Simulation summary

HSE06-D3(BJ)//r²SCAN+rVV10 run on α-quartz SiO2(0001) (bare, siloxane-bridged surface, no silanols), etch step (*O)2SiF2 + HF(g) + HF(g) → (*O)SiF3 + *OH + HF(g) (HF breaking the Si-O back bond, with a second HF as the proton's relay; once the site has reacted with 2 HF), 1.44 nm² slab model (remark: one edge is a state of the slab's back) finished: E_LUMO of the reacted slab (E_vac = 0, any gas product removed) = -2.13 eV